{"formula": "CdGa4O7", "sg": "C2/c", "case": "Si substituting for Ga (site 2 of 2), 1 in 8", "xc": "DFT-LDA", "remark": "doubtful: it includes the strain energy of another functional's geometry", "substitution energy [eV]": -1.62}
{"formula": "trigonal SnB2O3F2", "sg": "P31m", "case": "Al_Sn center, 1 of 8 replaced", "xc": "r2SCAN+rVV10", "substitution energy [eV]": -0.30}
{"formula": "hexagonal ZrZn3", "sg": "P6_3/mmc", "case": "Sc_Zr center, 1 of 6 replaced", "xc": "optB88-vdW", "remark": "doubtful: it includes the strain energy of another functional's geometry", "substitution energy [eV]": -0.20}
{"formula": "trigonal La3Ir2PtSn3", "sg": "P31m", "case": "Ga_Sn center, 1 of 9 replaced", "xc": "r2SCAN+SOC", "remark": "doubtful: it includes the strain energy of another functional's geometry", "substitution energy [eV]": 0.27}